Simulation summary

The etch step (*Ge)3GeBr + Br(g) → (*Ge)2GeBr2 + *Ge• (Br• breaking the Ge-Ge back bond) on Ge(111) whose top-layer Ge atoms each carry one H (simulation cell with a 1.25 nm² cross-section parallel to the surface) was studied in r2SCAN+rVV10 (remark: its electronic state is in doubt; the saddle covers only part of the step; the saddle may be that of another motion; without the halogen atom's spin-orbit coupling), where its zero-point vibrational energy correction to the TS energy, with separated reactants as the zero of energy equals 0.01 eV.